We ran rev-vdW-DF2 on terbium phosphate (TbPO4) (space group I41/amd) and found that its a-axis length is 6.934 Å and its c lattice constant is 6.070 Å. As measured, it has a = 6.94, c = 6.068 Å (tetragonal).